compound & space group & functional & result \\
\hline
rhombohedral K$_2$Sn(BO$_3$)$_2$ & R$\bar{3}$m & r²SCAN & mean Bader atomic volume of potassium 17.3 Å^3; mean Bader atomic volume of tin 9.5 Å^3; mean Bader atomic volume of boron 1.7 Å^3; mean Bader atomic volume of oxygen 15.0 Å^3 \\
Sc2Bi & P4/nmm & r²SCAN & mean Bader atomic volume of scandium 16.1 Å^3; mean Bader atomic volume of bismuth 41.5 Å^3 \\
monoclinic BaAgFeF$_7$ & Cc & r2SCAN+U & mean Bader atomic volume of silver 15.0 Å^3; mean Bader atomic volume of barium 24.4 Å^3; mean Bader atomic volume of iron 7.1 Å^3; mean Bader atomic volume of fluorine 13.9 Å^3 \\
orthorhombic Cu$_{14}$ZnAs & Amm2 & r²SCAN & mean Bader atomic volume of copper 11.7 Å^3; mean Bader atomic volume of zinc 11.4 Å^3; mean Bader atomic volume of arsenic 16.0 Å^3 \\
monoclinic As$_2$O$_3$ & P2$_1$ & r2SCAN+rVV10 & mean Bader atomic volume of arsenic 17.2 Å^3; mean Bader atomic volume of oxygen 15.0 Å^3 \\
monoclinic RbHTeOF$_4$ & C2/c & r²SCAN & mean Bader atomic volume of rubidium 26.4 Å^3; mean Bader atomic volume of hydrogen 1.5 Å^3; mean Bader atomic volume of tellurium 16.5 Å^3; mean Bader atomic volume of oxygen 17.4 Å^3; mean Bader atomic volume of fluorine 16.6 Å^3 \\
Sr2Mg12Pd7 & P-6 & r²SCAN & mean Bader atomic volume of strontium 20.3 Å^3; mean Bader atomic volume of magnesium 7.5 Å^3; mean Bader atomic volume of palladium 42.6 Å^3 \\
hexagonal Zr$_2$PtAuAl$_2$ & P$\bar{6}$m2 & r²SCAN & mean Bader atomic volume of zirconium 14.4 Å^3; mean Bader atomic volume of platinum 30.9 Å^3; mean Bader atomic volume of gold 30.0 Å^3; mean Bader atomic volume of aluminum 9.1 Å^3 \\
Ca2Pt4SnGe3 & P-4m2 & r²SCAN & mean Bader atomic volume of calcium 13.8 Å^3; mean Bader atomic volume of platinum 24.7 Å^3; mean Bader atomic volume of tin 19.1 Å^3; mean Bader atomic volume of germanium 16.6 Å^3 \\
tetragonal MgRh$_2$PdC & P4/mmm & r²SCAN & mean Bader atomic volume of magnesium 5.7 Å^3; mean Bader atomic volume of rhodium 18.1 Å^3; mean Bader atomic volume of palladium 18.0 Å^3; mean Bader atomic volume of carbon 7.2 Å^3 \\
C10H6N2O6Re2 & P21/m & r2SCAN+rVV10 & mean Bader atomic volume of rhenium 15.5 Å^3; mean Bader atomic volume of carbon 10.9 Å^3; mean Bader atomic volume of oxygen 18.8 Å^3; mean Bader atomic volume of nitrogen 11.7 Å^3; mean Bader atomic volume of hydrogen 6.9 Å^3 \\
monoclinic MgMnGa & P2$_1$/m & r²SCAN & mean Bader atomic volume of magnesium 6.9 Å^3; mean Bader atomic volume of manganese 15.6 Å^3; mean Bader atomic volume of gallium 29.0 Å^3 \\
tetragonal BaMg$_6$Al$_2$ & P4/mmm & r²SCAN & mean Bader atomic volume of barium 29.5 Å^3; mean Bader atomic volume of magnesium 17.7 Å^3; mean Bader atomic volume of aluminum 45.5 Å^3 \\
tetragonal Rb$_2$Na$_4$Co$_2$O$_5$ & P4$_2$/mnm & r2SCAN+U & mean Bader atomic volume of rubidium 25.5 Å^3; mean Bader atomic volume of sodium 8.9 Å^3; mean Bader atomic volume of cobalt 15.3 Å^3; mean Bader atomic volume of oxygen 18.6 Å^3 \\
rhombohedral Y$_3$MgPd$_8$ & R3m & r²SCAN & mean Bader atomic volume of yttrium 15.6 Å^3; mean Bader atomic volume of magnesium 7.5 Å^3; mean Bader atomic volume of palladium 20.6 Å^3 \\
tetragonal In$_2$SbAs & P$\bar{4}$m2 & r2SCAN+rVV10 & mean Bader atomic volume of indium 25.5 Å^3; mean Bader atomic volume of antimony 40.3 Å^3; mean Bader atomic volume of arsenic 34.0 Å^3 \\
orthorhombic CuInZrTe$_3$ & Cmcm & r2SCAN+rVV10 & mean Bader atomic volume of copper 15.0 Å^3; mean Bader atomic volume of indium 25.9 Å^3; mean Bader atomic volume of zirconium 15.2 Å^3; mean Bader atomic volume of tellurium 35.2 Å^3 \\
orthorhombic PdRhTe$_3$ & Cmc2$_1$ & r²SCAN & mean Bader atomic volume of palladium 18.2 Å^3; mean Bader atomic volume of rhodium 18.3 Å^3; mean Bader atomic volume of tellurium 26.8 Å^3 \\
monoclinic Sc$_3$Pd$_2$Ge$_4$ & C2/m & r²SCAN & mean Bader atomic volume of scandium 11.7 Å^3; mean Bader atomic volume of palladium 19.6 Å^3; mean Bader atomic volume of germanium 21.7 Å^3 \\
monoclinic Ca$_4$RhN & C2/c & r²SCAN & mean Bader atomic volume of calcium 17.1 Å^3; mean Bader atomic volume of rhodium 53.3 Å^3; mean Bader atomic volume of nitrogen 23.6 Å^3 \\
monoclinic CaAcAl$_3$O$_7$ & P2$_1$ & r²SCAN & mean Bader atomic volume of calcium 12.8 Å^3; mean Bader atomic volume of aluminum 3.5 Å^3; mean Bader atomic volume of actinium 21.3 Å^3; mean Bader atomic volume of oxygen 16.7 Å^3 \\
orthorhombic LaCrN$_2$ & Cmce & r²SCAN & mean Bader atomic volume of lanthanum 19.3 Å^3; mean Bader atomic volume of chromium 10.2 Å^3; mean Bader atomic volume of nitrogen 13.3 Å^3 \\
SrCa2Rh & Pnma & r²SCAN & mean Bader atomic volume of strontium 25.8 Å^3; mean Bader atomic volume of calcium 21.4 Å^3; mean Bader atomic volume of rhodium 57.7 Å^3 \\
tetragonal Ti$_4$TaAl$_5$ & P4/mmm & r²SCAN & mean Bader atomic volume of titanium 13.0 Å^3; mean Bader atomic volume of tantalum 19.8 Å^3; mean Bader atomic volume of aluminum 18.0 Å^3 \\
monoclinic Pd$_6$Ag$_3$Ge & P2$_1$/m & r²SCAN & mean Bader atomic volume of palladium 16.0 Å^3; mean Bader atomic volume of silver 16.0 Å^3; mean Bader atomic volume of germanium 12.4 Å^3 \\
tetragonal La$_4$PdZn & P4/mcc & r²SCAN & mean Bader atomic volume of lanthanum 31.3 Å^3; mean Bader atomic volume of palladium 28.4 Å^3; mean Bader atomic volume of zinc 28.2 Å^3 \\
orthorhombic LaCuMg$_2$S$_4$ & Cmcm & r²SCAN & mean Bader atomic volume of lanthanum 20.5 Å^3; mean Bader atomic volume of copper 12.3 Å^3; mean Bader atomic volume of magnesium 5.8 Å^3; mean Bader atomic volume of sulfur 27.5 Å^3 \\
tetragonal Sr$_2$CaRh$_4$Sn$_3$ & P$\bar{4}$m2 & r²SCAN & mean Bader atomic volume of strontium 19.4 Å^3; mean Bader atomic volume of calcium 13.2 Å^3; mean Bader atomic volume of rhodium 25.6 Å^3; mean Bader atomic volume of tin 24.2 Å^3 \\
triclinic AgBrF$_5$ & P$\bar{1}$ & r2SCAN+rVV10 & mean Bader atomic volume of silver 15.6 Å^3; mean Bader atomic volume of bromine 17.9 Å^3; mean Bader atomic volume of fluorine 14.6 Å^3 \\
tetragonal Ti$_4$MoRu$_3$ & P4/mmm & r²SCAN & mean Bader atomic volume of titanium 9.4 Å^3; mean Bader atomic volume of molybdenum 20.1 Å^3; mean Bader atomic volume of ruthenium 20.0 Å^3 \\
τ-MnAl & P4/mmm & r²SCAN & mean Bader atomic volume of manganese 15.7 Å^3; mean Bader atomic volume of aluminum 12.1 Å^3 \\
orthorhombic Pd$_{14}$AuSb & Amm2 & r²SCAN & mean Bader atomic volume of palladium 15.3 Å^3; mean Bader atomic volume of gold 17.1 Å^3; mean Bader atomic volume of antimony 16.1 Å^3 \\